When titania (space group I41/amd) (anatase, shearing (011) planes in the [100] direction, other stresses allowed to relax) is calculated with RPBE (remark: not checked against measurements; the crystal gives way abruptly), the engineering shear strain at peak shear stress is 17.1 %.
We ran r2SCAN on TaSi2 (space group P6222) (C40 structure, in shear on (11-20) along [0001], other stresses relaxed) (remark: not checked against measurements) and found that its engineering shear strain at peak shear stress is 20.6 %.
When nickel monoaluminide (space group Pm-3m) (shear plane (110), shear direction [1-10], remaining stresses zero) is calculated with r2SCAN (remark: not checked against measurements; in r2SCAN an instability sets in before the peak), the engineering shear strain at peak shear stress is 56 %.
When Pt2Si (space group I4/mmm) (in shear on (010) along [100], other stresses relaxed) is calculated with PBEsol (remark: not checked against measurements; the crystal gives way abruptly), the engineering shear strain at peak shear stress is 3.9 %.
We ran PBEsol on ZrSi2 (space group Cmcm) (C49 structure, axes c < a < b, in shear on (010) along [001], other stresses relaxed) (remark: not checked against measurements) and found that its engineering shear strain at peak shear stress is 17.5 %.
We ran PBEsol on titanium diboride (space group P6/mmm) (AlB2 structure, sheared on the (0001) plane in the [2-1-10] direction, all other stresses zero) (remark: not checked against measurements) and found that its engineering shear strain at peak shear stress is 28 %.
When chromium disilicide (space group P6222) (C40-type, sheared along [1-100] on the (11-21) plane, remaining stresses relaxed to zero) is calculated with r2SCAN (remark: not checked against measurements), the engineering shear strain at peak shear stress is 21 %.
When copper (space group Fm-3m) (shear plane (111), shear direction [1-10], remaining stresses zero) is calculated with PBEsol (remark: not checked against measurements), the engineering shear strain at peak shear stress is 12.2 %.